DFT results

Formula & Symmetry & System & Theory & Remark & Result \\
\hline
Al3 Ni1 Ru2 & P4/mmm & on the lattice of Ru2RhAl3 & PET-OMat-S (machine-learned potential) & without LO-TO splitting & ω$_{max}$(Γ) 311 cm^-1 \\
O4 Sc1 Ta1 & Pnc2 & - & HISS & - & calculated band gap 6.12 eV \\
As2 Ge1 Mg1 & I$\bar{4}$2d & - & vdW-DF3-opt2 & - & formation energy per atom -0.26 eV atom⁻¹ \\
Be1 S1 & P4$_{2}$/mnm & - & r2SCAN0 & - & calculated minimum direct band gap 5.931 eV \\
Cl4 Te1 W1 & P$\bar{1}$ & - & rev-vdW-DF2 & - & lowest zone-center optical phonon frequency (negative if imaginary) 31.36 cm^-1 \\
Mo1 Nb2 Zn1 & P4/mmm & -2.25% uniaxial strain along [110] & PET-OMat-S (machine-learned potential) & without LO-TO splitting & ω$_{max}$(Γ) 239 cm^-1 \\
delafossite ScCuO$_{2}$ & R$\bar{3}$m & -1.6% uniaxial strain along [1-100] & PBEsol & without LO-TO splitting & ω$_{max}$(Γ) 695 cm^-1 \\
TaNb3Pt & Cmmm & - & PBEsol & - & formation energy per atom -0.22 eV atom⁻¹ \\